Simulation summary

isolated Co atom on suspended defect-free graphene, strained 4% biaxially in tension
functional: HSE06+rVV10 on r²SCAN+rVV10 geometries
remark: not checked against measurements
cross-layer diffusion barrier starting at the landing site: 4.80 eV

one W atom on free-standing pristine graphene, at 6% biaxial tension
functional: rev-vdW-DF2 on r²SCAN+rVV10 geometries
remark: not checked against measurements; assumes that the spin changes freely
cross-layer diffusion barrier starting at the landing site: 2.22 eV

one Bi atom on free-standing monolayer 1H-NbS2 with two S vacancies, one in each face and as close as they can be
functional: rev-vdW-DF2
remark: not checked against measurements
cross-layer diffusion barrier starting at the landing site: 2.10 eV

one Na atom on free-standing graphene with a single C vacancy whose 3 rim atoms are replaced by N
functional: RPBE on r²SCAN+rVV10 geometries
remark: not checked against measurements
cross-layer diffusion barrier starting at the landing site: 4.41 eV